Ga2Se3 monolayer in the α-In2Se3 structural family, at +4% biaxial strain, in a form that is polar, but stacked as AbBaC, on the polar form's lattice
functional: DFT (LDA)
remark: not checked against measurements
total energy minus that of the polar structure: 4.57 meV per 5-atom cell

the gas-phase reaction Si(CH3)3(NHSi(CH3)3) + Si(NH2)4 → Si(CH3)3(NHSi(NH2)3) + Si(CH3)3(NH2), second reactant: a molecular model of an amino group; surface modeled: silicon nitride
functional: PBE0-D3(BJ)//ωB97X-D3(BJ)
remark: not checked against measurements
ΔH_rxn at 298 K: 1.3 kJ/mol

Ir(CH2CHCH)(CO)3* dissociation into Ir(CO)3* and CH2CHCH* on Ir(211)
functional: optB88-vdW//rev-vdW-DF2
remark: this method puts whole depositions too far uphill
energy of reaction with all species adsorbed separately: -1.46 eV

Mo(110), with half a layer of O in threefold hollows (2×1), surface Mo atom (bonded to H, O and 10 Mo, and to Si of the adsorbate; 1.0 Å below the adsorbate-free surface's top heavy atom; one of 2 alike) beside intact adsorbed Si2H6, coverage 0.89 per nm²
functional: PBEsol ΔSCF on r2SCAN+rVV10 geometries
remark: its lab check passed, but had no case like this; partly dissociated, with a bond stretched by over 18%
binding energy Eb of the molybdenum 3d5/2 level with respect to the Fermi energy after calibration to one experimental line: 227.94 eV
Mo 3d5/2 binding energy shift relative to the substrate peak: 0.04 eV